crystal  space group  method  result
CuLaBaTeSeS  #62  r2SCAN+rVV10  magnitude of the La quadrupole coupling constant 30.6 MHz; highest La NQR frequency 6.23 MHz; electric field gradient V_zz at Cu 2.69 ×10²¹ V/m²; electric field gradient asymmetry η at the copper nucleus 0.51; magnitude of the Cu quadrupole coupling constant 14.3 MHz; highest Cu NQR frequency 7.47 MHz
scheelite-type PrAsO4  -  r²SCAN  magnitude of the O quadrupole coupling constant 8.28 MHz; highest O NQR frequency 2.46 MHz
NbAlO4  #13  r²SCAN  magnitude of the Nb quadrupole coupling constant 90.8 MHz; highest Nb NQR frequency 15.1 MHz
NH4AlI4  #88  r2SCAN+rVV10  magnitude of the H quadrupole coupling constant 0.208 MHz; highest H NQR frequency 0.156 MHz; electric field gradient V_zz at Al 0.199 ×10²¹ V/m²; electric field gradient asymmetry η at the aluminum nucleus 0.00; magnitude of the Al quadrupole coupling constant 0.706 MHz; highest Al NQR frequency 0.212 MHz
GaZnMg  #12  r²SCAN  magnitude of the Zn quadrupole coupling constant 11.0 MHz; highest Zn NQR frequency 3.25 MHz; electric field gradient V_zz at Ga 5.60 ×10²¹ V/m²; electric field gradient asymmetry η at the gallium nucleus 0.20; magnitude of the Ga quadrupole coupling constant 23.2 MHz; highest Ga NQR frequency 11.7 MHz
Zr2Rh2Cu2InAl  P-4m2  r²SCAN  magnitude of the Al quadrupole coupling constant 0.593 MHz; highest Al NQR frequency 0.178 MHz
CaMgIr  P-62m  r²SCAN  magnitude of the Mg quadrupole coupling constant 4.07 MHz; highest Mg NQR frequency 1.20 MHz
GaAg3Ca2Ge4  #115  r²SCAN  magnitude of the Ga quadrupole coupling constant 13.1 MHz; highest Ga NQR frequency 6.56 MHz
BiAsS3  #62  r2SCAN+rVV10  magnitude of the As quadrupole coupling constant 119 MHz; highest As NQR frequency 59.5 MHz
CsHI3  #2  r2SCAN+rVV10  magnitude of the H quadrupole coupling constant 0.046 MHz; highest H NQR frequency 0.035 MHz
Hf2Pd2InSb  I-42d  r²SCAN  magnitude of the In quadrupole coupling constant 22.3 MHz; highest In NQR frequency 3.72 MHz; electric field gradient V_zz at Sb 2.48 ×10²¹ V/m²; electric field gradient asymmetry η at the antimony nucleus 0.00; magnitude of the Sb quadrupole coupling constant 32.6 MHz; highest Sb NQR frequency 9.78 MHz
Ga2InCa8  #71  r²SCAN  magnitude of the Ga quadrupole coupling constant 14.4 MHz; highest Ga NQR frequency 8.30 MHz
NbHfP  #62  r²SCAN  magnitude of the Nb quadrupole coupling constant 33.5 MHz; highest Nb NQR frequency 5.58 MHz; electric field gradient V_zz at P 2.57 ×10²¹ V/m²; electric field gradient asymmetry η at the phosphorus nucleus 0.00
SrNi2V2O8  R-3  r2SCAN+U  magnitude of the Ni quadrupole coupling constant 1.17 MHz; highest Ni NQR frequency 0.586 MHz; electric field gradient V_zz at V -0.20 ×10²¹ V/m²; electric field gradient asymmetry η at the vanadium nucleus 0.00; magnitude of the V quadrupole coupling constant 0.254 MHz; highest V NQR frequency 0.054 MHz
RuB  #109  r²SCAN  magnitude of the B quadrupole coupling constant 0.324 MHz; highest B NQR frequency 0.166 MHz
U3ScK2O11  #15  r2SCAN+U  magnitude of the Sc quadrupole coupling constant 18.8 MHz; highest Sc NQR frequency 3.98 MHz